Q: What does vdW-DF give for RuIn<sub>3</sub> in P4<sub>2</sub>/mnm (+1.6% axial strain in the [110] direction)?
A: The energy relative to the unstrained structure is 1.982 meV per atom and the axial stress under uniaxial loading (tensile positive) is 1.600 GPa.

Q: What does PET-OMat-S (machine-learned potential) give for tiemannite (HgSe) ((111) biaxial strain, ε = -1%)?
A: The energy relative to the unstrained structure is 1.530 meV per atom and the mean in-plane stress (negative in compression) is -0.797 GPa.

Task: estimate the rVV10 result for beta-SeO<sub>2</sub> ((001) biaxial strain, ε = -1.6%).
Answer: energy relative to the unstrained structure 1.741 meV per atom and mean in-plane stress (negative in compression) -1.198 GPa

Task: estimate the r2SCAN meta-GGA result for BaSrMgB<sub>2</sub>S<sub>6</sub> in Cm (+2% (100) biaxial strain, out-of-plane dimension fixed).
Answer: energy relative to the unstrained structure 6.569 meV per atom and mean in-plane stress (negative in compression) 2.274 GPa

Task: estimate the DFT-LDA result for alpha-Mg<sub>2</sub>C<sub>3</sub> (-3.6% (001) biaxial strain, out-of-plane dimension fixed).
Answer: energy relative to the unstrained structure 27.14 meV per atom and mean in-plane stress (negative in compression) -10.64 GPa

Q: What does MS-B86bl give for TeO3 in R-3c (-4.5% biaxial strain in the (11-20) plane, other dimensions held)?
A: The energy relative to the unstrained structure is 52.73 meV per atom and the mean in-plane stress (negative in compression) is -16.61 GPa.

Task: estimate the r²SCAN+D3(BJ)-ATM result for HfSn<sub>4</sub>S<sub>6</sub>Se<sub>4</sub> in P3m1 ((0001) biaxial strain, ε = +1.5%).
Answer: energy relative to the unstrained structure 4.976 meV per atom and mean in-plane stress (negative in compression) 2.136 GPa

Q: What does r²SCAN-L give for CdSn<sub>2</sub>Se<sub>2</sub>Te in P3m1 ((0001) biaxial strain, ε = +3%)?
A: The energy relative to the unstrained structure is 10.54 meV per atom and the mean in-plane stress (negative in compression) is 1.890 GPa.

Q: What does DFT (PBEsol) give for orthorhombic SrZrO<sub>3</sub> in Pnma ((001) biaxial strain, ε = -1%)?
A: The energy relative to the unstrained structure is 2.393 meV per atom and the mean in-plane stress (negative in compression) is -2.817 GPa.

Task: estimate the DFT (PBEsol) result for AgCuGa<sub>2</sub>O<sub>4</sub> in P-6m2 ((0001) biaxial strain, ε = -1.2%).
Answer: energy relative to the unstrained structure 3.111 meV per atom and mean in-plane stress (negative in compression) -3.726 GPa

Task: estimate the CHGNet 0.3.0 (machine-learned potential) result for PbSnTe<sub>2</sub> in R3m (+2.4% axial strain in the [1-100] direction).
Answer: energy relative to the unstrained structure -0.559 meV per atom and axial stress under uniaxial loading (tensile positive) 0.092 GPa

Q: What does DFT (PBEsol) give for Hg5Se2Te3 in R3m (-0.75% uniaxial strain along [1-100])?
A: The energy relative to the unstrained structure is 0.151 meV per atom and the axial stress under uniaxial loading (tensile positive) is -0.231 GPa.

Q: What does DFT (PBEsol) give for Rb<sub>2</sub>K<sub>2</sub>BeAsP in R3m (-3% axial strain in the [11-20] direction)?
A: The energy relative to the unstrained structure is 2.457 meV per atom and the axial stress under uniaxial loading (tensile positive) is -0.764 GPa.

Task: estimate the rVV10 result for tetradymite (Bi2Te2S) in R-3m (+1.12% shear strain between [1-100] and [0001]).
Answer: energy relative to the unstrained structure 0.249 meV per atom and shearing stress (τ) 0.213 GPa

Q: What does DFT (PBEsol) give for Mg4ZnS3Se2 in R3m (+1% biaxial strain in the (0001) plane)?
A: The energy relative to the unstrained structure is 1.467 meV per atom and the mean in-plane stress (negative in compression) is 1.004 GPa.

Task: estimate the DFT (PBEsol) result for Cu<sub>4</sub>ZrS<sub>4</sub> in I-42m ((110) biaxial strain, ε = -1.6%).
Answer: energy relative to the unstrained structure 4.680 meV per atom and mean in-plane stress (negative in compression) -2.701 GPa

Task: estimate the DFT (PBEsol) result for MgZnTe2 in I-42d (-1% biaxial strain in the (110) plane).
Answer: energy relative to the unstrained structure 1.315 meV per atom and mean in-plane stress (negative in compression) -0.688 GPa

Q: What does PET-OMat-S+D3(BJ) (machine-learned potential) give for ZrIrSb in F-43m (-3.6% biaxial strain in the (001) plane)?
A: The energy relative to the unstrained structure is 46.51 meV per atom and the mean in-plane stress (negative in compression) is -10.46 GPa.

Task: estimate the DFT-LDA result for ordered MgS<sub>0.5</sub>Te<sub>0.5</sub> in P3m1 (under uniaxial strain of -3% in the [0001] direction, other dimensions fixed).
Answer: energy relative to the unstrained structure 5.392 meV per atom and axial stress under uniaxial loading (tensile positive) -2.095 GPa

Q: What does PET-MAD-S 1.6 (machine-learned potential) give for Bi<sub>2</sub>O<sub>2</sub>Se in I4/mmm (+1.5% shear deformation between [001] and [110])?
A: The energy relative to the unstrained structure is 0.181 meV per atom and the shearing stress (τ) is 0.202 GPa.

Task: estimate the CHGNet 0.3.0 (machine-learned potential) result for NaLa2TaO6 in P21/c (-0.8% biaxial strain in the (010) plane).
Answer: energy relative to the unstrained structure 0.701 meV per atom and mean in-plane stress (negative in compression) -1.006 GPa

Task: estimate the r²SCAN+SOC result for Cs3K2AgSb2 in R-3m (-3% biaxial strain in the (0001) plane).
Answer: energy relative to the unstrained structure 9.912 meV per atom and mean in-plane stress (negative in compression) -1.347 GPa

Q: What does SOGGA give for GaAlP2 in R-3m (+3% biaxial strain in the (0001) plane, other dimensions held)?
A: The energy relative to the unstrained structure is 20.40 meV per atom and the mean in-plane stress (negative in compression) is 5.113 GPa.

Task: estimate the HSE06 hybrid DFT result for zincblende Sn<sub>0.5</sub>Ge<sub>0.5</sub> (+4.5% (001) biaxial strain, out-of-plane dimension fixed).
Answer: energy relative to the unstrained structure 41.64 meV per atom and mean in-plane stress (negative in compression) 4.654 GPa

Q: What does r2SCAN meta-GGA give for Mg<sub>3</sub>V<sub>2</sub>O<sub>8</sub> in Cmce ((100) biaxial strain, ε = +1%)?
A: The energy relative to the unstrained structure is 1.734 meV per atom and the mean in-plane stress (negative in compression) is 2.515 GPa.

Task: estimate the rev-vdW-DF2 result for 3R-WS<sub>2</sub> in R3m ((0001) biaxial strain, ε = -1.2%).
Answer: energy relative to the unstrained structure 5.172 meV per atom and mean in-plane stress (negative in compression) -3.630 GPa

Q: What does r²SCAN-L give for ordered Mg<sub>0.5</sub>Zn<sub>0.5</sub>S<sub>0.75</sub>Se<sub>0.25</sub> in Pm (-1.6% axial strain in the [010] direction)?
A: The energy relative to the unstrained structure is 1.560 meV per atom and the axial stress under uniaxial loading (tensile positive) is -1.107 GPa.

Q: What does SevenNet-l3i5 (machine-learned potential) give for HfCoZn in Cmcm (under uniaxial strain of +1.5% in the [100] direction, other dimensions fixed)?
A: The energy relative to the unstrained structure is 2.026 meV per atom and the axial stress under uniaxial loading (tensile positive) is 2.840 GPa.

Task: estimate the DFT-LDA result for Ga<sub>5</sub>AlP<sub>2</sub>As<sub>4</sub> in R3 (under uniaxial strain of +3.6% in the [1-100] direction, other dimensions fixed).
Answer: energy relative to the unstrained structure 12.05 meV per atom and axial stress under uniaxial loading (tensile positive) 4.820 GPa

Task: estimate the r²SCAN+D3(BJ)-ATM result for GaAl<sub>3</sub>BAs<sub>5</sub> in R3m (-2.25% (0001) biaxial strain, out-of-plane dimension fixed).
Answer: energy relative to the unstrained structure 13.80 meV per atom and mean in-plane stress (negative in compression) -4.941 GPa

Task: estimate the PBEsol+D3 result for MgZn2O3 in I-4m2 (-0.75% biaxial strain in the (110) plane).
Answer: energy relative to the unstrained structure 0.261 meV per atom and mean in-plane stress (negative in compression) -0.609 GPa

Task: estimate the DFT (PBEsol) result for ordered InP<sub>0.5</sub>As<sub>0.5</sub> in R3m ((0001) biaxial strain, ε = +2%).
Answer: energy relative to the unstrained structure 8.016 meV per atom and mean in-plane stress (negative in compression) 2.335 GPa